Calculated properties

## reaction CH4* → CH3* + H* on Ru/Si-terminated CsCl-type RuSi(110) precovered with 8.2 CH3 per nm², surface cell area 0.97 nm²
harmonic transition-state theory on r²SCAN+rVV10//rev-vdW-DF2 results
remark: the same calculation in rev-vdW-DF2 missed its lab check on clean surfaces' barriers; the surface itself rearranges; the layer rearranges into a higher form than its reference, and a lower one may exist; the barrier may be too high, as the path starts above the reactants' lowest state
log₁₀(k_−1/s⁻¹), reverse step, per site with θ = 1 for each reacting adsorbate, T = 300 °C: 10.7